Calculated properties

Compound & Symmetry & Method & Remark & LiO–NaO mixing energy (P63/mmc endmembers as reference) [meV per atom] \\
\hline
ordered Na0.5Li0.5O & Cmcm & BLYP+D3 & doubtful: it includes the strain energy of another functional's geometry & 99.26 \\